Calculated properties

According to LDA, an SnS-type monolayer of SiGeSe2 (Si and Se above, Ge and Se below) (in a form that is relaxed from a start with the two planes slid opposite ways, and the metals close together between the chalcogens, on the polar form's lattice) (remark: not checked against measurements; the gap closes, so it's sensitive to the k-mesh) has an E − E_polar of -226.38 meV per 4-atom cell.
At the transition-state theory on HSE06-D3(BJ)//r2SCAN+rVV10 with a ωB97M-V cluster correction level, the reaction O-H* + O-B(OiPr)2* → (O)2B(OiPr)* + iPrOH (later ligand exchange; following O-H* + B(OiPr)3 → O-B(OiPr)2* + iPrOH; the grafted B is bonded to one O of the surface) on amorphous SiO2 with a surface OH density of 4.1 nm⁻² (1.45 nm² supercell) (remark: r2SCAN+rVV10 missed its lab check on barriers; one patch of a glass that a learned potential made) shows a lg(k/s⁻¹) for passage through the transition state at 100 °C of -0.2, a lg(k/s⁻¹) for passage through the transition state at 200 °C of 2.4, a lg(k/s⁻¹) for passage through the transition state at 300 °C of 4.1 and a lg(k/s⁻¹) for passage through the transition state at 400 °C of 5.3.
At the rev-vdW-DF2 on r2SCAN+rVV10 geometries level, the reaction Ge-O + NH3 → Ge-NH2 + H-O of one molecule with one Ge-O bond in vitreous GeO2 (one site chosen for a low-lying TS, d(Ge–O) = 1.75 Å, ∠Ge–O–Ge = 160°, 4 O on the attacked Ge, 2 Ge on the leaving O) (remark: the same calculation in r2SCAN+rVV10 missed its lab check on reaction energies; a learned potential made the glass; the product is barely a minimum) shows a reaction energy relative to the gas-phase molecule and the pristine glass (negative = exothermic) of -0.19 eV.
According to DLPNO-CCSD(T)/CBS//B3LYP-D4 plus ωB97M-V/SMD solvation, the aqueous reaction Si(NH2)F2-NH2 + HF + H3O⁺ (Si–N cleavage, silicon nitride cluster model) (explicit solvation by 3 extra waters, 1 molar etchant in preassociated form, associative channel) (remark: this method missed its lab check) has a free energy of TS1 (Si–F formation with H transfer) relative to the isolated reactants at 25 °C of 10.4 kJ mol⁻¹.